| Formula | Case | Method | Remark | Mean ΔE_r per molecule [eV] | Reaction energy of putting back the most weakly held molecule [eV] |
|---|---|---|---|---|---|
| amorphous SiO2 with 4.1×10¹⁴ OH/cm² | full inhibitor layer of 1,2-ethanedithiol (bound by ethanedithiol → C2H5S2* + H*, opening a bond of the surface), 3.4 molecules per nm² in a 1.45 nm² surface cell | optB88-vdW//r2SCAN+rVV10 | r2SCAN+rVV10 missed its lab check on layers' densities and losses; one patch of a glass that a learned potential made; sensitive to the site; the slab has a lower form; this layer may not form | -0.59 | -0.51 |